{"formula": "ordered In₀.₅Al₀.₂₅Ga₀.₂₅P₀.₅As₀.₅", "sg": "P2", "xc": "PET-OMAD-S (machine-learned potential)", "transverse wave speed c_T in a polycrystalline solid [km/s]": 2.604, "Debye temperature (elastic) [K]": 299.8}
{"formula": "FeBi₂", "sg": "I4/mcm", "xc": "DFT (PBEsol)", "transverse wave speed c_T in a polycrystalline solid [km/s]": 1.496, "Debye temperature (elastic) [K]": 178.2}
{"formula": "Fe₅Ni₄Ir₂Ga", "sg": "P1", "xc": "PET-OMat-S (machine-learned potential)", "transverse wave speed c_T in a polycrystalline solid [km/s]": 2.549, "Debye temperature (elastic) [K]": 369.4}
{"formula": "VMo₃", "sg": "Immm", "xc": "DFT (PBEsol)", "transverse wave speed c_T in a polycrystalline solid [km/s]": 3.451, "Debye temperature (elastic) [K]": 469.1}
{"formula": "Sn₂Si₃Ge", "sg": "P2₁", "xc": "MACE-MPA-0 (machine-learned potential)", "transverse wave speed c_T in a polycrystalline solid [km/s]": 2.024, "Debye temperature (elastic) [K]": 237.5}
{"formula": "ordered CdSiAs₀.₅P₁.₅", "sg": "C2", "xc": "PET-OMAD-S (machine-learned potential)", "transverse wave speed c_T in a polycrystalline solid [km/s]": 2.926, "Debye temperature (elastic) [K]": 349.3}
{"formula": "ordered Al₁.₅Ga₀.₅TiO₅", "sg": "Cm", "xc": "MACE-MPA-0 (machine-learned potential)", "transverse wave speed c_T in a polycrystalline solid [km/s]": 4.551, "Debye temperature (elastic) [K]": 685.2}
{"formula": "YInSe₃", "sg": "P2₁/m", "xc": "DFT (PBEsol)", "transverse wave speed c_T in a polycrystalline solid [km/s]": 1.394, "Debye temperature (elastic) [K]": 151.0}